Calculated properties

crystal & space group & case & functional & remark & result \\
\hline
Hf2CSe & P63/mmc & +1.6% biaxial strain in the (0001) plane & DFT-HSE06 & - & density of states within about 0.2 eV of the Fermi level 0.133 states/eV per atom \\
Ti$_{4}$O$_{5}$ & I4/m, tetragonal & uniaxial ε_[001] = +3%, ε$_{⊥}$ = 0 & HSE12s & - & density of states within about 0.2 eV of the Fermi level 0.171 states/eV per atom; energy relative to the unstrained cell 13.21 meV/atom; uniaxial stress, positive in tension 13.87 GPa \\
FeB-type titanium monoboride & - & uniaxial strain ε = +4.5% along [100] & BEEF-vdW & - & density of states within about 0.2 eV of the Fermi level 0.520 states/eV per atom; energy relative to the unstrained cell 23.88 meV/atom; uniaxial stress, positive in tension 15.85 GPa \\
FeMn6Pd & Pmm2 & - & DFT-r2SCAN & doubtful & density of states within about 0.2 eV of the Fermi level 1.073 states/eV per atom; spin polarisation near the Fermi level -34.23 %; largest spin moment on one atom 2.710 μB \\